Calculated properties

[CCSD(T)//ωB97X-D3(BJ)] the gas-phase ligand exchange TiHI3 + SiH4 → TiH2I2 + SiH3I (remark: not checked against measurements; the saddle lies below the separated products; its basis overbinds saddles with such heavy atoms, so the barrier is probably too low): activation enthalpy at 298 K (from separated reactants, singlet path) = 72.1 kJ/mol
[HISS] monoclinic HfO2, W_i, net spin 0 μB at charge 0 and 1 μB at charge -1 (remark: the spin is unsure): mass-weighted displacement ΔQ between the charge states (0/-1) = 5.83 amu^½ Å, largest displacement of an atom between the charge states (0/-1) = 0.47 Å
[HSE06 ΔSCF on r²SCAN geometries] a-Ga2O3, Ga atom (with a share of the trapped electrons; neighbours O at 1.91, 2.03, 2.05 and 2.19 Å; nearest metal Ga at 2.51 Å; 1.6 Å from the defect) at an O vacancy (charge 0; the missing O was bonded to 3 Ga; nearest metals Ga at 1.6 Å, Ga at 1.6 Å, Ga at 2.7 Å, Ga at 3.1 Å and Ga at 3.6 Å) (remark: not checked against measurements; a learned potential made the glass): core-level Ga 2p binding-energy shift (relative to its element's mean in the defect-free film) = -0.40 eV
[r2SCAN meta-GGA] HfZrO4 (hafnium zirconium oxide) [Pc], C_O–Ga_Hf center, polar orthorhombic phase, Hf and Zr in alternate (001) planes, charge +3, at a 3-fold site of O, C1 symmetry, local vibrational mode: the 3rd highest of 4 (remark: its lab check passed, but had no case like this; the structure may be metastable in r2SCAN): harmonic wavenumber = 888 cm-1, harmonic wavenumber (¹³C in place of ¹²C at the defect's C) = 867 cm-1
[LC-ωPBE-D3(BJ)/SMD//B3LYP-D4] aqueous scission of the indium–nitrogen bond in In(OH)F(H2O)-NHIn(OH)2(H2O) (a molecular model for InN) by HF in the presence of H3O⁺, 3 further explicit waters, etchant at 1 mol/L, its parts already together, a path on which the metal first binds the new group (remark: this method missed its lab check; includes the metal's uptake of water; the metal may hold too few waters; forms with a further bridge, which can be much lower, were left out): Gibbs energy of the reactant complex relative to the separated reactants (25 °C) = -107.1 kJ/mol, Gibbs energy of the second transition state relative to the separated reactants (In-O forms, In-N breaks and H transfer, 25 °C) = -33.9 kJ/mol, Gibbs energy of the product complex relative to the separated reactants (25 °C) = -142.4 kJ/mol
[r²SCAN-D4//ωB97X-D3(BJ)] product complex of the gas-phase silylation Rh(Me-amd)(CO)2 + SiH4 → Rh(SiH3)(CO)2 + HMe-amd, singlet; HMe-amd: N,N'-dimethylacetamidine, Me-amd: N,N'-dimethylacetamidinate (remark: not checked against measurements): enthalpy at 298 K relative to the separated reactants = -65.4 kJ/mol
[r²SCAN+rVV10] hydroxylated α-Al2O3(1-102), with 4.1 terminal OH and 4.1 bridging OH per nm², after replacing 8.2 OH per nm² by Cl, 1.22 nm² cell (remark: a rebuilt layer, which a real surface needn't reach; the starting surface has a lower form): mean Bader charge before the modification (surface Al bonded to 1 Cl of the added atoms) = 2.59 e, mean Bader charge after the modification (surface Al bonded to 1 Cl of the added atoms) = 2.57 e, mean length of the intact back bonds to O before the modification (surface Al bonded to 1 Cl of the added atoms) = 1.927 Å, mean length of the intact back bonds to O after the modification (surface Al bonded to 1 Cl of the added atoms) = 1.881 Å
[r²SCAN+rVV10] short-circuited capacitor of tetragonal P42/nmc Hf0.5Zr0.5O2(100) with Ta-terminated TaN(111) electrodes, 8 cation planes thick, ordered alloy, clamped to the polar phase's lattice, pseudocubic indices, fourfold axis in the plane along the polar phase's long axis, rock-salt TaN strained to fit the film, abrupt single-domain model, planes counted from an interface, mean of both sides (remark: not checked against measurements; some inner layers became distorted; an electrode reconstructed): density of states at the Fermi level in cation plane 1 = 0.15 per eV per cation, density of states at the Fermi level in cation plane 2 = 0.024 per eV per cation, density of states at the Fermi level in cation plane 3 = 0.0028 per eV per cation, density of states at the Fermi level in cation plane 4 = 0.000305 per eV per cation
[LAK on r²SCAN geometries] a-GaZnO (Ga:Zn = 1:2), O atom (neighbours Ga at 1.95 Å (which has 3 O), Zn at 1.97 Å (4 O), Zn at 1.99 Å (4 O), Zn at 2.03 Å (3 O); 2.3 Å from the defect) at an O vacancy with one H 2.1 Å away (charge 0; as H on metal; the missing O was bonded to 1 Ga and 3 Zn; the metals nearest to the vacant site are Ga at 1.7 Å, Zn at 2.1 Å, Zn at 2.4 Å, Zn at 2.4 Å and Zn at 3.3 Å) (remark: a learned potential made the glass; it may ionize in a larger cell; this form is never the stable one in HSE06): net s spin on the atom (in its PAW sphere) = 0.010 electrons, net p spin on the atom (in its PAW sphere) = 0.050 electrons
[HISS] O vacancy with added H and F near the interface of HfO2/SiO2 on Si0.75Ge0.25(001) strained to Si, 0.1 Å into the amorphous SiO2 from interface 1, the upper (001) face of Si0.75Ge0.25 against SiO2 (remark: one site in one model; not checked against measurements): passivation reaction energy (negative if exothermic) exchanging atoms with H2 molecules and F2 molecules (Fermi level at mid-gap of Si0.75Ge0.25) = -4.40 eV, passivation reaction energy (negative if exothermic) from HF (Fermi level at mid-gap of Si0.75Ge0.25) = -1.36 eV
[r2SCAN meta-GGA] H grain-boundary diffusion in fcc Cu along the Σ5 (310)[001] symmetric tilt boundary (remark: this method missed its lab check): segregation energy from its most stable site in bulk Cu (negative if bound) = -0.23 eV
[PBEsol ΔSCF on HSE06 geometries] GeO2 on Ge(111), O atom (bonded to 2 Ge at 1.72 to 1.79 Å with an angle of 138°; 3.4 Å from the defect's centre; 0.5 Å into the amorphous GeO2 from the interface) at a Ge dangling bond (backed by three Ge) (charge -1; 0.5 Å into the Ge from the interface) in a stack (remark: atoms' shifts narrowly missed their lab check; one small model of the interface): core-level O 1s binding-energy shift (relative to the mean line inside the amorphous GeO2 without the defect) = -1.13 eV, initial-state part of the O 1s shift (relative to the mean line inside the amorphous GeO2 without the defect) = -0.39 eV, final-state (screening) part of the O 1s shift (relative to the mean line inside the amorphous GeO2 without the defect) = -0.74 eV
[optB88-vdW//rev-vdW-DF2] hydrogen loss from adsorbed CH3CH(CH2)NC(CH2)NCH(CH3)CH3 (CH3CH(CH2)NC(CH2)NCH(CH3)CH3* → CH3CH(CH3)NC(CH2)NCH(CH2)CH2* + H*) on the Ni/Si-terminated NiSi(010) slab with bulk axes b < a < c (remark: not checked against measurements; the surface itself rearranges): reaction energy (each species adsorbed separately) = 0.37 eV
[r²SCAN+rVV10] initially clean In0.5Ga0.5As(110) after adsorption of 5.5 Cl atoms per nm², 1.46 nm² cell (remark: a rebuilt layer, which a real surface needn't reach; from a provisional projection; the alloy is an ordered stand-in): mean ICOHP of the intact back bonds to As before the modification (surface In bonded to 1 Cl of the added atoms) = -4.36 eV, mean ICOHP of the intact back bonds to As after the modification (surface In bonded to 1 Cl of the added atoms) = -4.39 eV
[r²SCAN on HSE06 geometries] wurtzite ZnO [P63mc], interstitial N, charge 0, spin 1/2, about Cs symmetry, nucleus: O with 1 N at 1.36 Å and 2 Zn at 1.97 Å, 1.36 Å from the atom with the most spin: quadrupole coupling eQVzz/h of ¹⁷O = 11.7 MHz, net spin on the atom (in its Voronoi cell) = 0.174 electrons
[r2SCAN meta-GGA] cubic RuTi intermetallic [Pm-3m], Fe diffusion by exchange with a vacancy, on Ti's site, paired with a vacancy of Ti (remark: not checked against measurements): solute-vacancy binding energy (positive if they attract) = -0.14 eV